Computed values

Formula  Symmetry  System  Theory  Strain energy per atom [meV per atom]  Average in-plane stress (σ_xx + σ_yy)/2 (tensile > 0) [GPa]
calcite-type InBO₃  -  -1.5% (0001) biaxial strain  PBE  4.597  -4.493
YHfRu₂  P4/mmm  -3.6% equibiaxial strain in (001), other strain components zero  MACE-MPA-0 (machine-learned potential)  62.26  -16.28